MACE-MPA-0 (machine-learned potential) run on cubic titanium trialuminide finished: V/N = 15.5 Å^3/atom